{"formula": "MnPdPt2", "sg": "I4/mmm", "xc": "r²SCAN", "mean Bader effective charge QB of Mn [e]": 1.08, "mean Bader effective charge QB of Pd [e]": -0.10, "mean Bader effective charge QB of Pt [e]": -0.49}
{"formula": "Ti4Ru3Ga", "sg": "P4/mmm", "xc": "r²SCAN", "mean Bader effective charge QB of Ti [e]": 1.36, "mean Bader effective charge QB of Ru [e]": -1.48, "mean Bader effective charge QB of Ga [e]": -1.00}
{"formula": "Sr6Mn3RuO14", "sg": "Amm2", "xc": "r2SCAN+U", "mean Bader effective charge QB of Sr [e]": 1.61, "mean Bader effective charge QB of Mn [e]": 1.94, "mean Bader effective charge QB of Ru [e]": 2.08, "mean Bader effective charge QB of O [e]": -1.25}
{"formula": "cubic Ni3B7O13Cl boracite", "xc": "r2SCAN+U", "mean Bader effective charge QB of Ni [e]": 1.40, "mean Bader effective charge QB of B [e]": 2.44, "mean Bader effective charge QB of O [e]": -1.58, "mean Bader effective charge QB of Cl [e]": -0.71}
{"formula": "MgHfNiPt", "sg": "F-43m", "xc": "r²SCAN", "mean Bader effective charge QB of Mg [e]": 1.60, "mean Bader effective charge QB of Hf [e]": 1.69, "mean Bader effective charge QB of Ni [e]": -0.95, "mean Bader effective charge QB of Pt [e]": -2.34}
{"formula": "La4YSe5", "sg": "I4/m", "xc": "r2SCAN+rVV10", "mean Bader effective charge QB of La [e]": 1.51, "mean Bader effective charge QB of Y [e]": 1.76, "mean Bader effective charge QB of Se [e]": -1.56}
{"formula": "ScCrFe", "sg": "C2/m", "xc": "r²SCAN", "mean Bader effective charge QB of Sc [e]": 1.42, "mean Bader effective charge QB of Cr [e]": -0.39, "mean Bader effective charge QB of Fe [e]": -1.02}
{"formula": "Y3TaN4", "sg": "Cmmm", "xc": "r²SCAN", "mean Bader effective charge QB of Y [e]": 1.84, "mean Bader effective charge QB of Ta [e]": 2.20, "mean Bader effective charge QB of N [e]": -1.93}